Calculated properties

DFT (r2SCAN) run on HfNiCu (I4mm) finished: electronic DOS in a window of about ±0.2 eV centered on the Fermi energy = 0.361 states/eV per atom, average vF = 5.093 10⁵ m/s
DFT (r2SCAN) run on HfAuNiCu (Pmmm) finished: electronic DOS in a window of about ±0.2 eV centered on the Fermi energy = 0.951 states/eV per atom, average vF = 2.896 10⁵ m/s
r2SCAN+D3(BJ) run on ScSeF (C2/m), on the lattice of InSeF (remark: doubtful) finished: average distance from the Sc site to its first coordination shell = 2.068 Å
PET-MAD-S 1.6 (machine-learned potential) run on Ti3MoIn2 (P4/mmm) finished: elastic stiffness constant C44 = 54.02 GPa, polycrystalline Poisson's ratio ν (Hill average) = 0.306, polycrystalline P-wave velocity = 4.801 km s⁻¹, polycrystalline transverse sound velocity = 2.536 km s⁻¹, elastic Debye temperature θD = 322.1 K
DFT (r2SCAN) run on Ta4CuNi2 (Cmmm) finished: electronic DOS in a window of about ±0.4 eV centered on the Fermi energy = 0.881 states/eV per atom, highest Gamma-point phonon wavenumber of the calculated cell = 319.9 1/cm, mixing energy relative to Ta4Cu3 and Ta4Ni3 in the P6/mmm structure = 16.32 meV per atom
r2SCAN+rVV10 run on HfZrTi2Ni4Ge4 (Pm), +2.25% shear strain between [010] and [001] finished: strain energy = 2.307 meV per atom, shear stress = 2.108 GPa
PET-OMAD-S (machine-learned potential) run on Mg3HfZr5N3 (Cm) finished: elastic Debye temperature θD = 394.1 K
HSEsol run on Pd4AuSn (C2/m), ε_[001] = -1.5%, uniaxial finished: electronic DOS in a window of about ±0.2 eV centered on the Fermi energy = 0.296 states/eV per atom, strain energy = 1.237 meV per atom, uniaxial stress (tension positive) = -1.854 GPa